First-principles data

crystal, symmetry, case, method, result
AlIr, Pm-3m, "free-standing 1.21 nm diameter [110] nanowire, 36 atoms/cell, cell formula Al18Ir18", r²SCAN, fraction of bulk bonds broken in the ideal cut (bond cutoff 3.11 Å) 22 %; fraction of undercoordinated atoms in the ideal bulk-cut structure 67 %
iridium, Fm-3m, "free-standing 1.23 nm diameter [100] nanowire, periodic cell containing 32 atoms", r²SCAN, fraction of bulk bonds broken in the ideal cut (bond cutoff 3.27 Å) 22 %; fraction of undercoordinated atoms in the ideal bulk-cut structure 62 %
TiN, Fm-3m, "free-standing 1.21 nm diameter [110] nanowire, 36 atoms per repeat, as Ti18N18", r²SCAN, fraction of bulk bonds broken in the ideal cut (bond cutoff 2.54 Å) 17 %; fraction of undercoordinated atoms in the ideal bulk-cut structure 50 %
tungsten carbide, P-6m2, "free-standing 1.33 nm diameter [0001] nanowire, 38 atoms/cell, cell formula W19C19", r²SCAN, fraction of bulk bonds broken in the ideal cut (bond cutoff 2.64 Å) 14 %; fraction of undercoordinated atoms in the ideal bulk-cut structure 39 %
AlPt, P213, "free-standing 0.48 nm diameter [100] nanowire, 6 atoms/cell, cell formula Al3Pt3", r²SCAN, fraction of bulk bonds broken in the ideal cut (bond cutoff 3.12 Å) 56 %; fraction of undercoordinated atoms in the ideal bulk-cut structure 100 %
Rh, Fm-3m, "free-standing 0.63 nm diameter [110] nanowire, 6 atoms per repeat", r²SCAN, fraction of bulk bonds broken in the ideal cut (bond cutoff 3.23 Å) 39 %; fraction of undercoordinated atoms in the ideal bulk-cut structure 100 %
NiAl, Pm-3m, "free-standing 1.07 nm diameter [111] nanowire, 38 atoms per repeat, as Al19Ni19", r²SCAN, fraction of bulk bonds broken in the ideal cut (bond cutoff 2.97 Å) 23 %; fraction of undercoordinated atoms in the ideal bulk-cut structure 63 %
Mo, Im-3m, "free-standing 1.27 nm diameter [110] nanowire, 36 atoms per repeat", r²SCAN, fraction of bulk bonds broken in the ideal cut (bond cutoff 3.28 Å) 22 %; fraction of undercoordinated atoms in the ideal bulk-cut structure 67 %